Hf₃NbAl₈ [Cm], substitutional silicon impurity at the aluminum site (site 2 of 4), 1 in 24 by HSE06 -> substitutional energy 0.6 eV
LaSc₂Rh₉ [C2/m], substitutional cobalt impurity at the rhodium site (12-fold site), 1 in 27 by r2SCAN (remark: doubtful: it includes the strain energy of another functional's geometry) -> substitutional energy 0.4 eV
LaIrPdAs2 [P4/nmm], Sr substituting for La, 1 in 8 by PBEsol -> substitutional energy 1.1 eV
Ba₂Au₆ZnGa [R3̄m], substitutional cadmium impurity at the gallium site, 1 in 4 by optB88-vdW (remark: doubtful: it includes the strain energy of another functional's geometry) -> substitutional energy 1.1 eV
SrCrO₄ [I4₁/a], substitutional vanadium impurity at the chromium site, 1 in 4 by vdW-DF2 (remark: doubtful: it includes the strain energy of another functional's geometry) -> substitutional energy -0.3 eV
Ta₃Al₂C [P4₁32], substitutional molybdenum impurity at the tantalum site, 1 in 12 by r2SCAN+SOC (remark: doubtful) -> substitutional energy 0.6 eV
PtNiCu₂ [I4/mmm], substitutional cobalt impurity at the nickel site, 1 in 8 by r2SCAN (remark: doubtful: the cells may be in different spin or electronic states, so their differences needn't come from the stated change) -> substitutional energy 0.0 eV
Sc₃BSn [R3̄m], substitutional lead impurity at the tin site, 1 in 7 by MACE-MPA-0 (machine-learned potential) -> substitutional energy 0.6 eV
Ta₅B₂P [Fmmm], substitutional cobalt impurity at the tantalum site (4-fold site), 1 in 20 by HSE06 -> substitutional energy 0.8 eV
Hf₂Fe₂Zn [P4/mbm], substitutional copper impurity at the iron site, 1 in 12 by PBEsol -> substitutional energy 0.0 eV
Ta₂Mo [P4/nmm], substitutional tungsten impurity at the molybdenum site, 1 in 8 by mBEEF (remark: doubtful: it includes the strain energy of another functional's geometry) -> substitutional energy 0.1 eV
Ti3IrCo2 [P4/mmm], Pd substituting for Co, 1 in 8 by r2SCAN (remark: doubtful) -> substitutional energy 0.3 eV